Calculated properties

We ran r2SCAN+rVV10 on an N atom (in C8H24N4Ta; bonded to 2 C and Ta, and to Ga of the surface) of the adsorbed product of the step Ta(NMe2)5 → Ta(NMe2)4* + NMe2* on bare amorphous InGaZnO4 (coverage 0.86 per nm²) (remark: one small patch, and a learned potential made the glass; the product may have lower forms) and found that its bond length N-C is 1.48 Å, its bond length N-Ta is 2.38 Å, its bond length N-Ga (to the surface) is 1.94 Å and its height above the adsorbate-free surface's top heavy atom is -0.1 Å.

When the carbon-sulfur pair (CSi–SO) in alpha-quartz SiO2 in P3_221, no. 154 (charge 0, C1 symmetry, local vibrational mode: the highest of 3, in a phonon gap) is calculated with HSE06 at r2SCAN's lattice (remark: its lab check passed, but had no case like this), the harmonic wavenumber is 1046 cm-1.